Calculated properties

Calculations on a neutral silver-on-lanthanum antisite defect in tetragonal Ag₃Al₄InLa₂ in No. 115 (30-atom supercell) with r²SCAN yield a DOS within ~0.4 eV of EF of 0.404 states/eV per atom.
Calculations on trigonal Al₃Cu₃Pt₄ in No. 156 with r²SCAN yield a DOS within ~0.4 eV of EF of 0.330 states/eV per atom.
With GGA-PBEsol, we obtain for gadolinium substituting for titanium in hexagonal titanium monosulfide in No. 194 (1 out of 18) a DOS within ~0.4 eV of EF of 0.610 states/eV per atom, a spin polarization ratio near the Fermi energy of -2.19 %, a net spin magnetic moment per cell of 7.043 μB and a maximum site-projected spin moment of 6.833 μB.
With OFR2, we obtain for chlorine substituting for fluorine (2-fold site) in monoclinic AgF₄Pd in No. 15 (1 out of 16) a DOS within ~0.4 eV of EF of 0.476 states/eV per atom.